First-principles data

Task: estimate the HSE12 result for CdClI (P21/m) (+3.6% uniaxial strain along [001]).
Answer: computed energy gap 3.6 eV

Task: estimate the WC result for Sc4AsSe3 (Cmmm, no. 65) (remark: doubtful: it includes the strain energy of another functional's geometry).
Answer: formation enthalpy -1.7 eV atom⁻¹